DFT results

r²SCAN+U run on Co4InO8 (space group No. 216) finished: density = 5.82 g/cm³, energy above competing phases = 109 meV/atom
r²SCAN+rVV10 run on Hg3Rh2S6 (space group No. 12) finished: density = 7.17 g/cm³, energy above competing phases = 133 meV/atom, cohesive energy = 3.23 eV/atom
r2SCAN run on ZrCrH8 (space group I-4) finished: density = 3.41 g/cm³, energy above competing phases = 121 meV/atom, cohesive energy = 2.86 eV/atom
r2SCAN run on RaOs2O6 (space group No. 227) finished: density = 9.03 g/cm³, energy above competing phases = -8 meV/atom, cohesive energy = 5.49 eV/atom
r²SCAN+D4 run on N2S7O5 (space group No. 1) finished: density = 2.06 g/cm³
r²SCAN+rVV10 run on RbPbCl3 (rubidium lead trichloride) (space group No. 161) finished: density = 3.96 g/cm³, energy above competing phases = 40 meV/atom, cohesive energy = 3.35 eV/atom
PBE run on Sc2SnS (space group No. 166) finished: density = 4.78 g/cm³, energy above competing phases = 28 meV/atom, cohesive energy = 4.86 eV/atom, states at Fermi level = 0.65 per eV per atom
PBEsol run on CoIr2Zn (space group No. 187) finished: density = 16.15 g/cm³, states at Fermi level = 0.70 per eV per atom
r2SCAN run on Rb2Zn2O3 (space group No. 12) finished: density = 5.06 g/cm³, energy above competing phases = 12 meV/atom, cohesive energy = 3.35 eV/atom
r2SCAN run on Ba3Al2Si4 (space group P-3m1) finished: density = 3.94 g/cm³, energy above competing phases = 14 meV/atom, cohesive energy = 4.00 eV/atom, states at Fermi level = 0.34 per eV per atom
PBE run on TlI (space group Fm-3m) finished: density = 6.07 g/cm³, energy above competing phases = -303 meV/atom, cohesive energy = 2.34 eV/atom; vs lab value: TlI (Cmcm): density 7.09 g/cm³ (288 to 298 K), cohesive energy 425 kJ/mol (heats of formation)
r2SCAN run on Zr4Al2C5 (space group P-3m1) finished: density = 5.75 g/cm³, energy above competing phases = 64 meV/atom, cohesive energy = 6.93 eV/atom, states at Fermi level = 0.29 per eV per atom
r2SCAN run on BaGa2GeTe6 (space group No. 1) finished: density = 5.30 g/cm³, cohesive energy = 3.17 eV/atom
r2SCAN run on CaNi2SiP2 (space group I4/mmm) finished: density = 3.96 g/cm³, cohesive energy = 4.12 eV/atom, states at Fermi level = 0.532 per eV per atom
r2SCAN run on LiOsO4 (space group No. 2) finished: density = 6.72 g/cm³, energy above competing phases = 63 meV/atom, cohesive energy = 4.83 eV/atom
r2SCAN run on NpCu2Ge2 (space group No. 139) finished: density = 9.85 g/cm³, energy above competing phases = -91 meV/atom, cohesive energy = 4.43 eV/atom, states at Fermi level = 0.26 per eV per atom
r2SCAN run on LuZnAl (space group P63mc) finished: density = 7.68 g/cm³, energy above competing phases = -8 meV/atom, cohesive energy = 3.62 eV/atom, states at Fermi level = 0.19 per eV per atom
r2SCAN run on YNi3P2 (space group No. 191) finished: density = 6.72 g/cm³, cohesive energy = 4.92 eV/atom, states at Fermi level = 0.47 per eV per atom
r2SCAN run on MgBe4CN2 (space group No. 166) finished: density = 2.86 g/cm³, energy above competing phases = 13 meV/atom, cohesive energy = 5.12 eV/atom
r²SCAN+rVV10 run on K3As2Br9 (space group P-3m1) finished: density = 3.71 g/cm³, energy above competing phases = 10 meV/atom, cohesive energy = 2.72 eV/atom
optB86b-vdW run on PtS2 (platinum disulfide) (space group No. 186) finished: density = 7.45 g/cm³, energy above competing phases = 8 meV/atom; vs lab value: PtS2 (hexagonal, P-3m1): density 7.66 g/cm³ (powder)
r2SCAN run on FrCuF3 (space group No. 60) finished: density = 5.95 g/cm³, energy above competing phases = 5 meV/atom
r2SCAN run on Ra5SbSe4 (space group No. 12) finished: density = 6.23 g/cm³, cohesive energy = 3.93 eV/atom
r2SCAN run on Au4Al (space group No. 124) finished: density = 15.39 g/cm³, energy above competing phases = 78 meV/atom, cohesive energy = 3.59 eV/atom, states at Fermi level = 0.23 per eV per atom; vs lab value: Au4Al (cubic, P4132): density 16.2 g/cm³